Calculated properties

When monoclinic CdZnMo2O8 (space group P2, monoclinic) (+1.6% (100) biaxial strain) is calculated with GLLB-SC (remark: doubtful), the directional harmonic mean hole mass ⟨1/m_h*⟩⁻¹ is 1.698 mₑ.
When tetragonal BaFI (space group P4/nmm, tetragonal) (in the BaFBr lattice) is calculated with PBE+D3, the directional harmonic mean hole mass ⟨1/m_h*⟩⁻¹ is 0.740 mₑ.
When cubic ordered CdSe0.25S0.75 (space group P-43m, cubic) is calculated with PBEsol+D3(BJ), the directional harmonic mean hole mass ⟨1/m_h*⟩⁻¹ is 0.232 mₑ.
When trigonal ordered Ge0.25Si0.75 (space group P3m1, trigonal) (ε_biax = +2.4% in the (0001) plane, all other strains zero) is calculated with GLLB-SC, the directional harmonic mean hole mass ⟨1/m_h*⟩⁻¹ is 0.203 mₑ.